Calculated properties

Compound; Space group; Case; Functional; Remark; Result
titanium nitride bromide; Pca2_1; gap: HSE06, wavelength: 589, thickness: 500; r2SCAN+rVV10 with independent particles and HSE06's gap, where absorption reaches 1 per μm; by direct transitions alone, 0.24 eV above the indirect gap; threshold energy hν for an absorption coefficient of 1 per micron 3.01 eV
BaCd2Sb2; P-3m1; -; DFT-PBE; -; "crystallographic density D_x 6.04 g/cm³; E_compound − E_competing phases -52 meV/atom; cohesive energy (E_coh) 2.32 eV/atom; DOS at the Fermi level 0.033 per eV per atom"
MnCo2Rh3; P4/mmm; -; DFT (r2SCAN); -; "maximum on-site magnetic moment 3.67 μ_B; saturation magnetization 0.39 T; modulus of the electron spin polarization P(E_F) 48 %; energy by which FM order is favored over the best competing order -83 meV per magnetic atom"
Li6Zr2O7; C2/c; -; DFT (r2SCAN); -; calculated band gap E_g 4.63 eV
Mn4B3; C2/c; -; DFT-PBE; -; "crystallographic density D_x 6.98 g/cm³; E_compound − E_competing phases 86 meV/atom; cohesive energy (E_coh) 5.27 eV/atom; DOS at the Fermi level 0.85 per eV per atom"
EuYTiO5; P2_1/m; -; the free ion's multiplets; -; effective magnetic moment of the free f ion at room temperature 3.1 μ_B
NiMo2O7; C2/c; -; DFT (r2SCAN); the magnetic order is undecided; magnetic moment 0.20 μB per atom
RhVO4; Cm; -; DFT (r2SCAN); -; magnetic moment 0.00 μB per atom
sodium scandium tetrafluoride; I4_1/a; -; DFT (r2SCAN); -; "crystallographic density D_x 3.40 g/cm³; cohesive energy (E_coh) 5.24 eV/atom"
RbCu2TaO5; P4/mmm; element: Cu; r2SCAN+U+V; -; "average linear-response Hubbard U (r2SCAN) 7.31 eV; r2SCAN linear-response inter-site V averaged over the ligands 1.13 eV"
EuThF6; P-6m2; -; DFT (r2SCAN); -; ΔE_f -4.28 eV/atom
RhRuBr6; P-31m; -; r2SCAN+rVV10; -; "crystallographic density D_x 5.27 g/cm³; cohesive energy (E_coh) 3.12 eV/atom"